First-principles data

Calculations on one Zr atom on a free-standing 1H-MoSe₂ sheet with a MoSe3 vacancy complex cut from the top side, three Se neighbours of the missing Mo being absent (binding site reached from above the sheet) with r2SCAN+rVV10 (remark: this method missed its lab check) yield a h above the central plane of the sheet of 0.33 Å. Calculations on one Fe atom on a free-standing 1H-MoSe₂ sheet with a MoSe3 vacancy complex cut from the top side, three Se neighbours of the missing Mo being absent (binding site reached from above the sheet) with r2SCAN+rVV10 (remark: this method missed its lab check) yield a h above the central plane of the sheet of 0.21 Å. Calculations on 1H-WS₂ monolayer, free-standing, with two side-by-side S vacancies in the upper S plane and one Ca atom (adsorbed state for incidence from below) with r2SCAN+rVV10 (remark: this method missed its lab check) yield a h above the central plane of the sheet of -2.52 Å.